Simulation summary

Q: What does r2SCAN on r2SCAN+rVV10 geometries give for a surface Ru atom (bonded to 2 H and 9 Ru; level with the adsorbate-free surface's top heavy atom; one of 2 alike) beside reacted Mo(NMe2)4 (turned into C8H25MoN4 (with H from the slab, on Ru)) on Ru(0001), with a full layer of H in fcc hollows (coverage 0.99 per nm²) (remark: other products may be lower)?
A: The atoms-in-molecules (AIM) charge on Ru in the ground state is 0.06 e and the Q_Bader of Ru (final state, incl. core-hole charge) is -0.24 e.

Task: estimate the r2SCAN on r2SCAN+rVV10 geometries result for a surface Ru atom (bonded to 6 Al and 4 Ru, and to Cl of the adsorbate; level with the adsorbate-free surface's top heavy atom; one of 2 alike) beside reacted NbCl5 (split into Cl3Nb (on Al and Ru) and 2 × Cl (on Al and Ru)) on bare RuAl(110) (coverage 1.00 per nm²) (remark: other products may be lower).
Answer: atoms-in-molecules (AIM) charge on Ru in the ground state -1.61 e and Q_Bader of Ru (final state, incl. core-hole charge) -1.47 e